Simulation summary

LAK on r²SCAN geometries predicts that a Ga atom (bonded to 5 O at 1.91 to 1.98 Å) in amorphous In-Ga oxide (In:Ga = 1:5) (defect-free, quenched sample 5) (remark: such values missed their lab check; a learned potential made the glass) has a ⁷¹Ga quadrupolar coupling constant C_Q of 16.7 MHz.